Computed values

When barium platinum arsenide (BaPt₂As) (I4̄2d) (-3% uniaxial strain along [110], other dimensions held) is calculated with OFR2, the density of states within about 0.2 eV of the Fermi level is 0.284 states/eV per atom and the uniaxial stress, positive in tension is -2.791 GPa.
We ran DFT (PBEsol) on intermetallic MnFe₃Al₆ (Amm2) and found that its mean distance from Mn to its 8 nearest neighbours is 2.486 Å.
We ran DFT (PBEsol) on intermetallic Sc₂MnNiAu₈ (I4/mmm) and found that its formation energy is -0.38 eV/atom.
We ran DFT (PBEsol) on cadmium zirconium nitride (CdZr₃N) (Pmmm) and found that its lowest optical phonon at the zone centre (negative if imaginary) is 91.18 cm⁻¹, its electron-phonon coupling constant λ is 0.388 and its electrons' mean free path at 300 K is 4.671 nm.
When 9R-BaO₃Ru (-1.6% uniaxial strain along [0001]) is calculated with PET-MAD-S 1.6 (machine-learned potential), the lowest optical phonon at the zone centre (negative if imaginary) is 45.89 cm⁻¹.
When cadmium oxide (CdO) (I4/m) is calculated with HSE06 hybrid DFT, the calculated smallest direct gap is 1.613 eV. Experimentally, CdO (Fm-3m) has a smallest direct gap of 2.22 eV (polycrystal, optical, degenerate n-type, annealed at 800 C, Burstein-shifted, photocurrent spectroscopy).
We ran PET-OMat-S (machine-learned potential) on intermetallic RuCo₂Ag (P3m1) (at 6 GPa) and found that its lowest optical phonon at the zone centre (negative if imaginary) is 68.19 cm⁻¹.
We ran SevenNet-l3i5+D3(BJ) (machine-learned potential) on AsBa₂LuO₆ (Fm3̄m) and found that its shear modulus (Hill average) is 92.03 GPa, its Young's modulus (Hill average) is 228.4 GPa, its Poisson's ratio (Hill average) is 0.241, its longitudinal speed of sound in a polycrystal is 5.938 km/s, its transverse speed of sound in a polycrystal is 3.469 km/s and its elastic Debye temperature is 481.4 K.
When La₂Mg₂NSb₂ (I4/mmm) is calculated with DFT (PBEsol), the elastic constant C33 is 142.8 GPa, the elastic constant C44 is 24.69 GPa, the Poisson's ratio (Hill average) is 0.248, the longitudinal speed of sound in a polycrystal is 4.472 km/s, the transverse speed of sound in a polycrystal is 2.588 km/s and the elastic Debye temperature is 299.0 K.
We ran DFT (PBEsol) on Cu2VS4 (P-42m) and found that its density of states within about 0.2 eV of the Fermi level is 0.768 states/eV per atom.
We ran PBEsol+D3(BJ) on Ba2InO3Br (P4/nmm) (+2% biaxial strain in the (001) plane, other dimensions held) and found that its calculated smallest direct gap is 2.114 eV.
When K4PtP2S8 (P-1) is calculated with B3LYP, the calculated smallest direct gap is 3.542 eV, the shear modulus (Hill average) is 4.42 GPa, the Young's modulus (Hill average) is 11.67 GPa, the Poisson's ratio (Hill average) is 0.319, the longitudinal speed of sound in a polycrystal is 2.566 km/s and the transverse speed of sound in a polycrystal is 1.323 km/s.
When ordered Ta₂.₅Nb₀.₅Si (P4̄m2) is calculated with PET-MAD-S 1.6 (machine-learned potential), the volume is 16.6 Å³/atom.
We ran r2SCAN meta-GGA on thortveitite-type Ge₂In₂O₇ and found that its longest distance from In to its first shell of neighbours is 2.231 Å.
We ran HSE06 hybrid DFT on Ru4CuAl5 (P4/mmm) (remark: doubtful: it includes the strain energy of another functional's geometry) and found that its formation energy is -0.77 eV/atom.
We ran DFT (PBEsol) on lithium copper gallium oxide (LiCuGa₂O₄) (P6̄m2) and found that its calculated band gap is 0.73 eV.
When indium antimonide (InSb₂) (P3̄m1) is calculated with MS2, the density of states within about 0.2 eV of the Fermi level is 0.537 states/eV per atom and the mean Fermi velocity is 10.12 10⁵ m/s.
When ordered Mo₀.₅W₀.₅Au₄ (Cmmm) is calculated with r2SCAN meta-GGA, the density of states within about 0.2 eV of the Fermi level is 0.451 states/eV per atom.
We ran HSE06 hybrid DFT on Cs2CaTe2 (Ibam) and found that its calculated smallest direct gap is 3.255 eV.
When AsBaO₆V (P312) is calculated with DFT (PBEsol), the volume is 13.6 Å³/atom.
We ran HSE06 hybrid DFT on Ba2Cu3Ga (Pmm2) and found that its volume is 26.5 Å³/atom.
When indium aluminum gallium nitride (InAl₃Ga₂N₆) (Cm) (-1.5% biaxial strain in the (001) plane) is calculated with DFT (PBEsol), the lowest optical phonon at the zone centre (negative if imaginary) is 135.9 cm⁻¹, the mean electronic relative permittivity is 5.407 and the long-wavelength refractive index (mean over directions) is 2.325.
When GeO₆Se₂ (P2₁/c) (-0.5% biaxial strain in the (100) plane) is calculated with r2SCAN meta-GGA, the energy relative to the unstrained cell is 0.176 meV/atom and the mean in-plane stress, positive in tension is -0.402 GPa.
When Sr2Ag2PAs (P-6m2) is calculated with r2SCAN meta-GGA, the calculated band gap is 0.32 eV.